Simulation summary

Within r²SCAN on r²SCAN+rVV10 geometries, a W atom (in Cl3W; bonded to 3 Cl, and to 3 W of the surface) of reacted WCl5 (split into Cl3W (on W) and 2 × Cl (on W)) on clean W(110) (coverage 0.88 per nm²) (remark: other products may be lower) is found to have a ground-state Bader charge of W of 0.83 e, a Bader charge of W with the core hole (hole charge included) of 0.40 e and an increase in the adsorbate's Bader electron population with the core hole (an overestimate of the charge transfer) of 1.31.